DFT results

crystal	space group	case	theory	electron band mass [m0]
MgCd4ZnS6	No. 156	-	PW91	0.16
alpha-SnCN2H5I3	No. 38	+1.5% uniaxial strain along [010]	r²SCAN	0.19